missing Si atom near the SiO2/4H-SiC(1-100) interface, 1.1 Å into the 4H-SiC from interface 2, at a site bonded to 3 C + 1 O by r²SCAN (remark: one site in one model; the defect moves or rebonds away from this site; includes a wider rearrangement of the stack; its rebonding leaves an atom further out short of a bond; a broken-symmetry spin state; the same calculation in HSE06 missed its lab check) → effective correlation energy U (charge 0) 0.09 eV, effective correlation energy U (charge -1) 0.40 eV